First-principles data

compound; space group; functional; field gradient Vzz (Al) [×10²¹ V/m²]; field gradient's asymmetry (Al); quadrupole coupling size (Al) [MHz]; highest NQR line (Al) [MHz]
rhombohedral Fe3GaAl; R-3m; r2SCAN meta-GGA; 4.10; 0.00; 14.5; 4.36